Computed values

At the DFT (PBEsol) level, Ga2LuZn [P4/mmm, No. 123] shows an orientation-averaged ρλ product of 13.35 10⁻¹⁶ Ω m², a (ρλ)_ab of 14.00 10⁻¹⁶ Ω m², a ρλ along the c-axis of 12.21 10⁻¹⁶ Ω m², a Poisson's ratio (Hill) of 0.213, a polycrystalline longitudinal elastic wave velocity vl of 4.248 km s⁻¹ and an isotropic aggregate VS of 2.566 km s⁻¹.